DFT results

Compound & Space group & System & Functional & Remark & Result \\
\hline
fluorite-type neptunium dihydride & - & $\mathrm{Hf_{Np}}$, on 1 of 16 sublattice sites & MACE-MPA-0 (machine-learned potential) & not the ground state & substitution energy -1.17 eV \\
W$_{5}$Ta$_{2}$ & R$\bar{3}$m, No. 166 & $\mathrm{Hf_{W}}$ (next to 4 Ta and 4 W), on 1 of 20 sublattice sites & DFT (r2SCAN) & - & unit-cell edge length a 4.533 angstrom; lattice parameter c 19.52 angstrom; average distance from the impurity site to the 8 nearest atoms 2.817 angstrom; relative change in volume per atom 0.934 % \\
Au2Cu2Sn & P4/mbm & - & DFT (PBEsol) & - & electronic density of states near the Fermi level (within about 0.2 eV) 0.238 states/eV per atom \\
AgBa$_{2}$(10$\bar{1}$0) surface & P$\bar{3}$m1, No. 164 & 16.4 Å thick & DFT (PBEsol) & - & surface energy σ 0.43 J m-2 \\